{"formula": "ilmenite TiCoO3", "xc": "r2SCAN+rVV10", "net moment [μB per atom]": 0.00}